Simulation summary

At the r²SCAN level, an O atom (bonded to 1 In, 1 Ga and 1 Zn; 4.00 Å from the defect) at interstitial H (charge -1; as a hydroxyl; nearest metals Ga at 2.4 Å, Zn at 2.6 Å, In at 2.8 Å, Ga at 3.1 Å and Zn at 3.3 Å) in InGaZnO$_{4}$ (amorphous) (remark: such values missed their lab check; a learned potential made the glass; metals trap two of the electrons, and in HSE06 such forms are almost never as stable as charge +1; includes a lasting rearrangement of the glass) shows a quadrupole coupling C_Q of ¹⁷O of 4.57 MHz and a field-gradient asymmetry η of 0.57.